Calculated properties

| Crystal | Symmetry | System | Theory | Minimum optical phonon frequency ω_min at the Γ point (imaginary modes negative) [cm-1] |
|---|---|---|---|---|
| B2 MgAg | - | +1.5% (001) biaxial strain | EAM (force field) | 226.7 |
| Si2CGe | #156 | - | DFT (LDA) | 115.8 |